Simulation summary

crystal, symmetry, system, method, result
HfTiGe2, Amm2, "(010) surface, 3.8 Å film", GGA-PBEsol, γ_surf 1.88 J/m^2
NiSe, P4/nmm, "sheet, 2L", PBE+D3(BJ), mean nearest-neighbor separation 2.352 Å; distance between the outermost atomic planes 8.176 Å; mean interlayer distance 5.133 Å